Calculations on orthorhombic ordered Sn₀.₅Ge₀.₂₅Si₀.₂₅ in Ama2 with PBEsol (remark: without LO-TO splitting) yield a highest Γ-point phonon frequency of 357 cm-1.